At the LDA level, Ir$_4$P$_4$TeS$_3$ (space group R3, no. 146) shows a directionally averaged hole effective mass (harmonic mean) of 0.607 m0 and a formation energy referenced to the P213 phases of IrPTe and IrPS of 74.52 meV atom⁻¹. At the HLE17 level, K4H3F (space group I4/mmm) shows a directionally averaged hole effective mass (harmonic mean) of 4.357 m0.